First-principles data

Task: estimate the r²SCAN result for Ge₃Se₄ in C2/m.
Answer: bulk modulus B 51 GPa

Task: estimate the r2SCANh result for MoYO₃ in Pnma.
Answer: computed bandgap 2.53 eV